{"compound": "ordered In0.75Ga0.25As0.75P0.25", "space_group": "Pmm2, orthorhombic", "method": "DFT-PBEsol", "highest zone-centre vibration of the computed cell [cm⁻¹]": 315.3, "energy of mixing from In3GaP4 and In3GaAs4 in the Pmm2 structure [meV/atom]": 7.046}